Computed values

1. alpha-quartz silicon(IV) oxide, Al_Si–B_Si, lowest formation energy configuration for each q: r2SCAN (remark: the pair may not be bound; not checked against measurements) relaxation volume ΔV_rel of the -2 charge state, Fermi energy at the valence band edge -4.4 Å³, relaxation volume in charge state -2 with the Fermi level at the conduction band minimum -34.3 Å³, strain derivative of the defect formation energy, dE_f/dε, for biaxial tension in the (001) plane, q = -2, EF at the VBM 0 meV/%, rate of change of the formation energy with uniaxial-stress tensile strain along [100], q = -2, Fermi energy at the valence band edge, lowest value over orientations -23 meV/%, maximum strain derivative of the defect formation energy over orientations, uniaxial tension along [100], charge state -2, Fermi level at the VBM 24 meV/%